According to PBEsol+DMFT, VMo2WSe8 [P3m1] has a maximum long-time d-shell magnetic moment in the paramagnetic phase of 0.593 Bohr magnetons and a maximum instantaneous local moment of a d shell of 1.879 Bohr magnetons.
At the PBEsol+DMFT level, Ge substituting for Cu in Ba2CuO3 [Immm] (1 in 5) (remark: doubtful: the run may have ended in a false, metastable or unconverged electronic or spin state) shows a maximum long-time d-shell magnetic moment in the paramagnetic phase of 0.014 Bohr magnetons and a maximum instantaneous local moment of a d shell of 0.271 Bohr magnetons.
According to PBEsol+DMFT, Rh2NiAl [Fm-3m] has a maximum long-time d-shell magnetic moment in the paramagnetic phase of 0.528 Bohr magnetons and a maximum instantaneous local moment of a d shell of 1.179 Bohr magnetons.
According to PBEsol+DMFT, the point defect Mo_{Si} in stannite HgCu2SiTe4 [I-42m] (1 of 5 replaced) has a maximum long-time d-shell magnetic moment in the paramagnetic phase of 1.853 Bohr magnetons and a maximum instantaneous local moment of a d shell of 2.411 Bohr magnetons.
According to PBEsol+DMFT, TiNi2SiGe [Fmm2] has a maximum long-time d-shell magnetic moment in the paramagnetic phase of 0.190 Bohr magnetons, a maximum instantaneous local moment of a d shell of 1.643 Bohr magnetons and a quasi-particle mass in units of the bare band mass of 1.254.
According to PBEsol+DMFT, Rh2YB2C [Fmmm] has a maximum long-time d-shell magnetic moment in the paramagnetic phase of 0.007 Bohr magnetons, a maximum instantaneous local moment of a d shell of 1.227 Bohr magnetons and a quasi-particle mass in units of the bare band mass of 1.060.
According to PBEsol+DMFT, the (11-20) surface of YMnC2 [P63/mmc] (5.0 Å film) (remark: doubtful: the cells may differ in a second way, such as a distortion that only some of them made, so their differences needn't come from the stated change) has a maximum long-time d-shell magnetic moment in the paramagnetic phase of 1.767 Bohr magnetons and a maximum instantaneous local moment of a d shell of 2.526 Bohr magnetons.
According to PBEsol+DMFT, the point defect V_{Co}[0] in CoRh7 [Fm-3m] (32-atom host supercell) (remark: not the ground state) has a maximum long-time d-shell magnetic moment in the paramagnetic phase of 1.392 Bohr magnetons and a maximum instantaneous local moment of a d shell of 1.890 Bohr magnetons.
According to PBEsol+DMFT, a neutral Nb vacancy (14-fold site) in Nb6CP2 [C2/m] (27-atom cell) has a maximum long-time d-shell magnetic moment in the paramagnetic phase of 0.104 Bohr magnetons and a maximum instantaneous local moment of a d shell of 1.736 Bohr magnetons.
According to PBEsol+DMFT, the point defect Al_{Ge} in Fe13Ge3 [Pm-3m] (1 of 6 replaced) has a maximum long-time d-shell magnetic moment in the paramagnetic phase of 2.400 Bohr magnetons and a maximum instantaneous local moment of a d shell of 2.640 Bohr magnetons.
At the PBEsol+DMFT level, potassium ferrite [I-42d] shows a maximum long-time d-shell magnetic moment in the paramagnetic phase of 4.639 Bohr magnetons and a maximum instantaneous local moment of a d shell of 4.672 Bohr magnetons.
According to PBEsol+DMFT, Ti2NbSr3O9 [P-3m1] has a maximum long-time d-shell magnetic moment in the paramagnetic phase of 0.139 Bohr magnetons and a maximum instantaneous local moment of a d shell of 1.423 Bohr magnetons.
At the PBEsol+DMFT level, a (100)-oriented surface of barium cobaltite [Cmcm] (5.7 Å thick) shows a maximum long-time d-shell magnetic moment in the paramagnetic phase of 2.543 Bohr magnetons and a maximum instantaneous local moment of a d shell of 2.744 Bohr magnetons.
According to PBEsol+DMFT, Mo2Ru3Co2 [P3m1] has a maximum long-time d-shell magnetic moment in the paramagnetic phase of 0.924 Bohr magnetons and a maximum instantaneous local moment of a d shell of 1.768 Bohr magnetons.
At the PBEsol+DMFT level, a (10-10)-oriented surface of Ni2ScSb [P6_3/mmc] (10.9 Å thick) shows a maximum long-time d-shell magnetic moment in the paramagnetic phase of 0.087 Bohr magnetons, a maximum instantaneous local moment of a d shell of 0.976 Bohr magnetons and a quasi-particle mass in units of the bare band mass of 1.254.
At the PBEsol+DMFT level, Ga4Mn [R-3m] shows a maximum long-time d-shell magnetic moment in the paramagnetic phase of 0.659 Bohr magnetons and a maximum instantaneous local moment of a d shell of 1.987 Bohr magnetons.
According to PBEsol+DMFT, MnCo4Al5 [P4/mmm] has a maximum long-time d-shell magnetic moment in the paramagnetic phase of 1.988 Bohr magnetons and a maximum instantaneous local moment of a d shell of 2.588 Bohr magnetons.
According to PBEsol+DMFT, the point defect Ta_{V} in 1T-vanadium ditelluride (1 of 9 replaced) has a maximum long-time d-shell magnetic moment in the paramagnetic phase of 1.295 Bohr magnetons and a maximum instantaneous local moment of a d shell of 2.236 Bohr magnetons.
According to PBEsol+DMFT, the point defect V_{Ni}[0] (site 3 of 4) in Ni9PtMn2 [Cmmm] (24-atom host supercell) has a maximum long-time d-shell magnetic moment in the paramagnetic phase of 3.670 Bohr magnetons and a maximum instantaneous local moment of a d shell of 3.802 Bohr magnetons.
At the PBEsol+DMFT level, Li substituting for Ag in Co2AgCu2 [R-3m] (1 in 7) shows a maximum long-time d-shell magnetic moment in the paramagnetic phase of 1.036 Bohr magnetons and a maximum instantaneous local moment of a d shell of 1.683 Bohr magnetons.
According to PBEsol+DMFT, the point defect Fe_{Mn} in full-Heusler AlCo2Mn (1 of 8 replaced) has a maximum long-time d-shell magnetic moment in the paramagnetic phase of 3.205 Bohr magnetons and a maximum instantaneous local moment of a d shell of 3.432 Bohr magnetons.
According to PBEsol+DMFT, Al substituting for Zn in Ti3Zn2O [P4132] (1 in 8) has a maximum long-time d-shell magnetic moment in the paramagnetic phase of 0.289 Bohr magnetons and a maximum instantaneous local moment of a d shell of 1.661 Bohr magnetons.
According to PBEsol+DMFT, Ca2MnWN4 [Pmn21] has a maximum long-time d-shell magnetic moment in the paramagnetic phase of 4.703 Bohr magnetons and a maximum instantaneous local moment of a d shell of 4.736 Bohr magnetons.
According to PBEsol+DMFT, the point defect Y_{Rh}[0] in In3AgRh2Y3 [P31m] (27-atom host supercell) has a maximum long-time d-shell magnetic moment in the paramagnetic phase of 0.044 Bohr magnetons and a maximum instantaneous local moment of a d shell of 1.178 Bohr magnetons.